With r2SCAN+U+rVV10, we obtain for KNiScCl6 (P312) an electrons per atom (filled shells, K 3p) of 6.0, a band centre from the valence band top (filled shells, K 3p) of -11.22 eV, an electrons per atom (filled shells, Ni 3d) of 8.3, a band centre from the valence band top (filled shells, Ni 3d) of -2.77 eV, an electrons per atom (filled shells, Sc 3d) of 1.5 and an electrons per atom (filled shells, Cl 3p) of 5.5. With DFT (r2SCAN), we obtain for CrIr₄CuGa₂ intermetallic (P4/mmm, no. 123) an electrons per atom (filled shells, Cr 3d) of 4.9, a band centre from the Fermi level (filled shells, Cr 3d) of -2.50 eV, an electrons per atom (filled shells, Ir 5d) of 8.1, a band centre from the Fermi level (filled shells, Ir 5d) of -3.22 eV, an electrons per atom (filled shells, Cu 3d) of 9.7 and a band centre from the Fermi level (filled shells, Cu 3d) of -2.55 eV. With r2SCAN+rVV10, we obtain for rubidium tin oxide (Rb₈SnO₆) (P6₃cm, no. 185) an electrons per atom (filled shells, O 2p) of 5.3 and a band centre from the valence band top (filled shells, O 2p) of -1.38 eV. With r2SCAN+U, we obtain for nickel uranium oxide (NiU₂O₆) (P321, no. 150) an electrons per atom (filled shells, Ni 3d) of 8.2, a band centre from the valence band top (filled shells, Ni 3d) of -3.17 eV, an electrons per atom (filled shells, U 6d) of 1.5, a band centre from the valence band top (filled shells, U 6d) of -4.11 eV, an electrons per atom (filled shells, U 5f) of 2.5 and a band centre from the valence band top (filled shells, U 5f) of -1.55 eV.